First-principles data

Formula  System  Method  Remark  Result
clean NiSi(010) (Pnma setting, b the shortest axis)  surface Ni atom (bonded to 5 Si, and to I and Ti of the adsorbate; level with the adsorbate-free surface's top heavy atom) beside intact adsorbed TiI4, surface concentration Γ = 0.89 nm⁻²  PBEsol ΔSCF on r2SCAN+rVV10 geometries  its lab check passed, but had no case like this; the thin slab distorts; the surface is metastable, as it has a lower form; partly dissociated, with a bond stretched by over 18%; at best metastable, as a reacted form is lower  Ni 2p3/2 CLS relative to the substrate component -0.95 eV
clean Ni(111) surface  surface Ni atom (bonded to H and 9 Ni, and to C of the adsorbate; level with the adsorbate-free surface's top heavy atom; one of 2 alike) beside the adsorbed product of the step ZnEt2 → ZnEt* + Et*, surface concentration Γ = 1.20 nm⁻²  r2SCAN ΔSCF on r2SCAN+rVV10 geometries  its lab check passed, but had no case like this; the product may have lower forms; about the mean of a spin-split line  Ni 2p3/2 CLS relative to the substrate component -0.15 eV; Ni 2p3/2 initial-state shift vs. the substrate line -0.17 eV; relaxation contribution to the Ni 2p3/2 chemical shift with respect to the substrate peak 0.02 eV